Simulation summary

compound, symmetry, system, method, remark, surface energy γ [J/m2], measured
Sn3SSeTe, P3m1, "(11-20) surface, 6.4 Å film", DFT-PBEsol, -, 0.44, -
tetragonal hafnium(IV) oxide(100) slab, -, t_film = 16.2 Å, PW91, doubtful: it includes the strain energy of another functional's geometry, 1.48, -
Ni₂AuBi(110) slab, "Fm-3m, no. 225", t_film = 6.7 Å, DFT-PBE, -, 0.88, -
orthorhombic dicadmium stannate(010) slab, -, t_film = 14.9 Å, SevenNet-l3i5 (machine-learned potential), -, 0.78, -
hexagonal Na3Sb, P63/mmc, "(0001) surface, 14.2 Å film", DFT (LDA), doubtful: it includes the strain energy of another functional's geometry, 0.32, -
Ga₂PBi(11-20) slab, "R3m, no. 160", t_film = 6.3 Å, MACE-MPA-0 (machine-learned potential), -, 0.35, -
alpha-cristobalite SiO2, P41212, "(001) surface, 7.1 Å film", DFT (LDA), doubtful: it includes the strain energy of another functional's geometry, 2.16, SiO2 (phase not stated): mean surface energy = 0.287 J/m²
B1 cadmium monoxide(110) slab, -, t_film = 5.0 Å, DFT-PBEsol, -, 1.42, "CdO (Fm-3m): mean surface energy = 0.5 J/m² (rough surface enthalpy from heat of dissolution of powder, heat of solution calorimetry)"
ZrSi2, Cmcm, "(001) surface, 5.5 Å film", DFT-PBEsol, -, 1.85, -
Li₂AuP(0001) slab, "P6₃/mmc, no. 194", t_film = 11.7 Å, r2SCAN+SOC, -, 0.44, -
wurtzite cadmium(II) telluride(10-10) slab, -, t_film = 12.1 Å, DFT-PBE, -, 0.18, -
wurtzite magnesium telluride(10-10) slab, "P6₃mc, no. 186", t_film = 15.8 Å, DFT-PBE, -, 0.32, -
TiCo₂Al(110) slab, "P4/mmm, no. 123", t_film = 4.1 Å, DFT-PBEsol, -, 2.10, -
InBi, F-43m, "(110) surface, 9.5 Å film", optB88-vdW, doubtful: it includes the strain energy of another functional's geometry, 0.34, -
LiAlS2, P3m1, "(11-20) surface, 5.6 Å film", PBEsol+D3, doubtful: it includes the strain energy of another functional's geometry, 0.60, -
In₃Ga₂P₄As(010) slab, "Imm2, no. 44", t_film = 6.1 Å, PET-OMAD-S+D3(BJ) (machine-learned potential), -, 1.01, -
Ru₂GeSi(001) slab, "P2₁, no. 4", t_film = 14.5 Å, PET-OMAD-S (machine-learned potential), -, 2.43, -
wurtzite copper monochloride(10-10) slab, -, t_film = 9.9 Å, MACE-MPA-0+D3(BJ) (machine-learned potential), -, 0.09, -
CuZr₂(110) slab, "C2/m, no. 12", t_film = 9.0 Å, PET-OMat-S (machine-learned potential), -, 1.62, -
rocksalt zirconium(III) nitride(001) slab, -, t_film = 11.5 Å, DFT-PBEsol, doubtful: it includes the strain energy of another functional's geometry, 1.72, -
CaCdZn(010) slab, "Ima2, no. 46", t_film = 8.0 Å, DFT-PBE, -, 0.78, -
aluminium nitride(11-20) slab, -, t_film = 6.3 Å, AM05, -, 2.50, -
ZrTiSiGe(010) slab, "P2₁/m, no. 11", t_film = 5.6 Å, PET-MAD-S 1.6 (machine-learned potential), -, 1.80, -
La₃Sc(100) slab, "Imm2, no. 44", t_film = 3.6 Å, optB88-vdW, doubtful: it includes the strain energy of another functional's geometry, 0.94, -
WMn, Cmm2, "(010) surface, 4.2 Å film", DFT-r2SCAN, doubtful: it includes the strain energy of another functional's geometry, 2.85, -
GeSiO4, Cmmm, "(010) surface, 9.2 Å film", DFT-PBEsol, -, 1.22, -
Ga3Al2AsSb4, Imm2, "(100) surface, 6.4 Å film", DFT-PBE, doubtful: it includes the strain energy of another functional's geometry, 0.52, -
VPtNi, Imm2, "(110) surface, 4.3 Å film", PET-OMat-S (machine-learned potential), -, 1.96, -
LaIrSi3, I4mm, "(100) surface, 4.3 Å film", DFT-r2SCAN, doubtful: it includes the strain energy of another functional's geometry, 1.40, -
zirconium titanate(001) slab, "P2/c, no. 13", t_film = 12.7 Å, DFT-PBEsol, -, 1.10, -
Al2PAs, P3m1, "(11-20) surface, 6.0 Å film", DFT-r2SCAN, doubtful: it includes the strain energy of another functional's geometry, 0.91, -
InScO₃(100) slab, "C2/m, no. 12", t_film = 23.0 Å, DFT-PBEsol, -, 0.99, -